{"compound": "the gas-phase dissociative electron attachment e⁻ + RuOCl → RuO + Cl⁻", "method": "PBE0-D3(BJ)//ωB97X-D3(BJ)", "remark": "not checked against measurements; a ground state's spin is unsure", "0 K thermochemical limit for the reaction [eV]": 0.09}
{"compound": "substitutional fluorine impurity (F_O) in amorphous In-Ga-Zn-O of composition In:Ga:Zn = 1:3:6", "system": "at an O site originally bonded to Ga at 1.87 Å, Zn at 1.97 Å, Zn at 2.05 Å, Zn at 2.05 Å, Fermi level at the conduction band minimum, against ½F2 and ½O2", "method": "HISS", "remark": "a learned potential made the glass; not checked against measurements; one site in one model; includes a lasting rearrangement of the glass", "energy of formation for charge state +1 [eV]": -0.23}
{"compound": "Al substituting for Ni at the Σ3 (112)[1-10] symmetric tilt grain boundary in CsCl-type NiAl", "system": "one antisite atom per 0.80 nm²", "method": "GGA-PBEsol", "remark": "not checked against measurements", "change in interfacial cohesion per antisite atom from the Rice-Wang thermodynamic model (negative = embrittling), antisite atom relaxed to its most stable site on either fracture surface [eV]": -1.31}
{"compound": "the gas-phase reaction Sc(acnac)3 → Sc(acnac)2 + acnac", "system": "acnac: 4-methylamino-3-penten-2-onato", "method": "PBE0-D3(BJ)", "remark": "not checked against measurements; the functionals disagree widely", "bond dissociation enthalpy, ΔH_298 [kJ/mol]": 413.9, "entropy of reaction at 298 K and 1 bar [J/(mol K)]": 230}
{"compound": "amorphous MoO3 with 4.1 OH per nm² (a model of molybdenum's native oxide)", "system": "reaction O-H* + Hf(NMe2)4 → O-Hf(NMe2)3* + HNMe2 (Hf(NMe2)4 = tetrakis(dimethylamido)hafnium) at a full inhibitor layer of ethanol (bound by EtOH + OH* → C2H5O* + H2O; 3.4 per nm²), less one molecule per cell,, 1.46 nm² cell", "method": "r2SCAN+rVV10", "remark": "not checked against measurements; a structure isn't fully relaxed; from a constrained structure, not a true saddle; may be too low, as electrons probably enter the slab's coarsely sampled conduction band; one patch of a glass that a learned potential made; the true top may be higher", "energy of the transition state with respect to the separated reactants [eV]": -2.13, "activation barrier from the adsorbed state [eV]": 0.09}
{"compound": "gas-phase reaction MoO2Br2 + Si(OCH3)(OSiH3)3 → MoO(OSi(OSiH3)3)(CH3O)Br2", "system": "second reactant: a molecular model of a methoxy group; surface modeled: silica", "method": "ωB97X-D3(BJ)", "transition-state entropy at 298 K and 1 bar (relative to the separated reactants, singlet path) [J/(mol K)]": -238.6, "zero-point contribution to the transition-state enthalpy (relative to the separated reactants, singlet path) [kJ/mol]": 6.2}
{"compound": "gaseous Co(OMe)", "system": "name: methoxocobalt", "method": "ωB97X-D3(BJ)", "remark": "a ground state's spin is unsure", "zero-point vibrational energy (ZPVE) [eV]": 1.110, "ω_min (harmonic) [cm-1]": 99, "highest harmonic frequency ω_max [cm-1]": 3053}
{"compound": "Zr(N(CH3)2)Cp adsorbed on Si-terminated ZrSi2(021) (axes c < a < b)", "method": "RPBE//rev-vdW-DF2", "remark": "the same calculation in rev-vdW-DF2 missed its lab check", "ΔEf [Zr(s), CH4(g), NH3(g), H2(g) reference] [eV]": 6.57}
{"compound": "β-Ga2O3", "space_group": "C2/m", "system": "Mg on Ga's site, octahedral Ga site, charge -1, no free-carrier scattering, 1e20 defects/cm³", "method": "HSE06 (partly with r2SCAN force constants) + T-matrix and Boltzmann transport", "remark": "the same calculation in r2SCAN missed its lab check on dopants that give free carriers", "mean rate of pure mass-difference scattering of phonons by defects at 1.5 THz [ns⁻¹]": 0.16, "mean rate of pure mass-difference scattering of phonons by defects at 2 THz [ns⁻¹]": 0.56, "mean rate of pure mass-difference scattering of phonons by defects at 3 THz [ns⁻¹]": 2.4, "mean rate of pure mass-difference scattering of phonons by defects at 4 THz [ns⁻¹]": 12, "mean rate of pure mass-difference scattering of phonons by defects at 6 THz [ns⁻¹]": 46}
{"compound": "α-molybdenum disilicide", "system": "scandium substituting for molybdenum (ScMo)", "method": "GGA-PBEsol", "remark": "not checked against measurements", "minimum principal component of the elastic dipole tensor (positive = expansive) [eV]": 6.3, "second-largest principal component of the elastic dipole tensor (positive if the defect expands the lattice) [eV]": 6.3, "maximum eigenvalue of the elastic dipole tensor Pij (positive = expansive) [eV]": 13.8}
{"compound": "gas-phase ion-pair formation e⁻ + Rh(NMe2)2 → Rh(NMe2)⁺ + NMe2⁻ + e⁻", "method": "r2SCAN-D4//ωB97X-D3(BJ)", "remark": "not checked against measurements; a ground state's spin is unsure", "0 K thermochemical limit for the reaction [eV]": 9.05}
{"compound": "C", "space_group": "Fd-3m", "system": "Sb on C's site, in its lowest form at each charge", "method": "DD-r2SCAN", "lowest eigenvalue of the elastic dipole tensor in charge state 0 (positive for lattice expansion) [eV]": 39.5, "P2 (q = 0), elastic dipole tensor eigenvalue with P1 ≤ P2 ≤ P3 (positive for expansion) [eV]": 58.1, "largest eigenvalue of the defect force-dipole tensor at charge 0 (positive when the defect expands the lattice) [eV]": 58.1}
{"compound": "Ge(OH)3–SiH3 + H2O (aqueous Ge–Si cleavage, SiGe cluster model)", "system": "3 further explicit waters, in pure water, associative path", "method": "ωB97M-V/SMD//B3LYP-D4", "remark": "this method missed its lab check", "electronic energy change on forming the reactant complex from the isolated reactants [kJ/mol]": -36.5, "electronic energy of the first saddle point (Ge–O bond making with 2 H transfers) relative to the separated-reactant asymptote [kJ/mol]": 33.1, "first-intermediate (adduct) electronic energy relative to the free reactants [kJ/mol]": 26.2, "relative electronic energy of TS2 (Ge-Si scission, separated reactants as zero) [kJ/mol]": 125.5, "electronic energy ΔE of intermediate 2 (after bond scission, with a new group bound to the centre) referenced to the free reactants [kJ/mol]": 119.7, "electronic energy of TS3 (2 H transfers) relative to the separated reactants [kJ/mol]": 125.1}
{"compound": "4H-SiC", "space_group": "P63mc", "system": "interstitial N, 4H polytype, charge +1, on the C site with 4 Si at 1.88 to 1.90 Å", "method": "r²SCAN", "remark": "such values missed their lab check", "initial-state C 1s core-level binding energy shift relative to the pristine crystal for an atom 1.3 Å from the defect center [eV]": 2.86, "initial-state C 1s core-level binding energy shift relative to the pristine crystal for an atom 2.6 Å from the defect center [eV]": 0.24, "ΔEB(C 1s) relative to the perfect crystal (initial state, mean of 2 atoms 2.7 Å from the defect centre) [eV]": 0.33, "ΔEB(C 1s) relative to the perfect crystal (initial state, mean of 2 atoms 3.0 Å from the defect centre) [eV]": 0.44, "initial-state ΔEB(C 1s) w.r.t. perfect crystal (avg. of 2 atoms at r = 3.1 Å from defect center, lower-valued of 2 site types at this r) [eV]": 0.60, "C 1s BE shift vs. defect-free bulk in the initial-state approximation (single atom 3.1 Å from the defect centre, higher-valued of 2 environments at this distance) [eV]": 0.78}
{"compound": "acetic acid adsorbed on Ru(0001), with a quarter layer of O in hcp hollows (2×2)", "system": "coverage 0.99 per nm², intact", "method": "vdW-DF2", "closest bonding distance of adsorbate O to surface Ru [Å]": 2.24}
{"compound": "Cr adatom on free-standing 1H-WS2 monolayer with a WS_3 vacancy cut from the upper face, one W removed with three of its S neighbours", "system": "where it lands from above", "method": "r2SCAN+rVV10", "remark": "this method missed its lab check", "vertical displacement from the sheet midplane, upward positive [Å]": -0.09}